Simulation summary

Within HSE06+D3(BJ), a sheet of Ge3AsP2 (C2/m) (2 layers) is found to have a theoretical bandgap energy of 1.72 eV.

Within HISS, LuPtSn(10-10) (P-62m) (d_slab = 19.1 Å) is found to have a theoretical bandgap energy of 0.00 eV.

Within r2SCAN, Co5Pt6Ni(001) (Immm) (d_slab = 5.6 Å) is found to have a theoretical bandgap energy of 0.00 eV.

Within TASK, Ti2Cu3Al(010) (Cmmm) (d_slab = 6.3 Å) is found to have a theoretical bandgap energy of 0.00 eV.